DFT results

Task: estimate the PET-OMat-S (machine-learned potential) result for ordered Ta0.5Nb0.5Ru (space group P4/mmm, tetragonal) (+0.8% equibiaxial strain in (001)).
Answer: mean atomic volume 16 Å³ per atom

Task: estimate the MACE-MPA-0 (machine-learned potential) result for Pt3Zn3AlSn (space group Amm2).
Answer: mean atomic volume 16 Å³ per atom

Task: estimate the DFT-PBE result for ordered PtGe0.5Si0.5 (space group P4/mmm, tetragonal) (at p = 8 GPa).
Answer: mean atomic volume 15 Å³ per atom

Q: What does DFT-PBEsol give for MnPd2Cu (space group Fm-3m, cubic)?
A: The mean atomic volume is 14 Å³ per atom.